DFT-r2SCAN run on TiS in P-6m2 finished: lowest optical phonon frequency ω_opt(Γ) = 323 cm⁻¹, highest zone-centre vibrational wavenumber excluding the longitudinal-optical (LO) shift = 377 cm⁻¹